DFT results

According to r²SCAN+rVV10, Pd4Zn2GaSn (space group P4/mmm) has an electronic density of states near the Fermi level (within about 0.4 eV) of 0.362 states/eV per atom. According to DFT (PBEsol), a neutral Ag monovacancy in orthorhombic Pd$_3$Ag intermetallic (space group Cmmm) (32 atoms per supercell) has an electronic density of states near the Fermi level (within about 0.4 eV) of 1.157 states/eV per atom. According to r²SCAN+rVV10, a Sn-for-Ga substitution in cubic NbCr$_4$Ga intermetallic (space group F-43m) (1 in every 4 substituted) has an electronic density of states near the Fermi level (within about 0.4 eV) of 0.559 states/eV per atom. According to DFT-LDA, tetragonal Ir$_3$RhIn$_4$ intermetallic (space group I4/mmm) has an electronic density of states near the Fermi level (within about 0.4 eV) of 0.499 states/eV per atom. At the DFT (PBEsol) level, orthorhombic strontium molybdenum aluminum oxide (Sr$_4$MoAlO$_8$) (space group Cmmm) shows an electronic density of states near the Fermi level (within about 0.4 eV) of 0.313 states/eV per atom and a spin polarization near E$_F$ of 62.10 %. According to DFT (PBEsol), a neutral O monovacancy (4-fold site) in double perovskite Ba$_2$EuNbO$_6$ (space group I4/m) (30 atoms per supercell) has an electronic density of states near the Fermi level (within about 0.4 eV) of 0.816 states/eV per atom, a spin polarization near E$_F$ of 99.88 %, a total spin magnetic moment of the cell of 20 μB and a maximum site-projected spin moment of 6.443 μB. According to SCAN+rVV10, a vanadium-for-Mo substitution (next to 6 Mo and 2 Nb) in orthorhombic NbW$_3$Mo$_8$ intermetallic (space group Cmmm) (12.5% V substitution) has an electronic density of states near the Fermi level (within about 0.4 eV) of 0.504 states/eV per atom. At the r2SCAN meta-GGA level, tetragonal yttrium palladium germanide (Y$_2$PdGe$_2$) (space group P4/mbm) shows an electronic density of states near the Fermi level (within about 0.4 eV) of 0.553 states/eV per atom.